Simulation summary

- carbon-doped Si₃Ge (P-4m2) containing 1.9×10²⁰ cm⁻³ of substitutional C_Si (0.521% of that sublattice), ordered alloy, periodic array of neutral dopants, site next to 4 Si, undoped r2SCAN lattice, site symmetry -42m, no SOC: LAK on r2SCAN geometries (remark: not checked against measurements; another form is close in energy, and other methods may prefer it) energy of the electron valley a fraction 0.33 from Γ toward Z, referenced to the CBM, undoped host 0.156 eV, shift on doping of the conduction valley located 0.33 of the way from Γ to Z relative to the conduction band minimum 0.010 eV
- thallium-doped Si₃Ge (P-4m2) containing 7.5×10²⁰ cm⁻³ of substitutional Tl_Ge (6.25% of that sublattice), chemically ordered alloy, periodic neutral impurities, r2SCAN lattice of the undoped host, spin-orbit coupling neglected: HSE06 on r2SCAN geometries (remark: not checked against measurements) energy of the electron valley a fraction 0.33 from Γ toward Z, referenced to the CBM, undoped host 0.179 eV, shift on doping of the conduction valley located 0.33 of the way from Γ to Z relative to the conduction band minimum 0.013 eV